Calculated properties

1. PbSi₃O₈ (C2, no. 5): PBEsol volume 15.4 Å³ per atom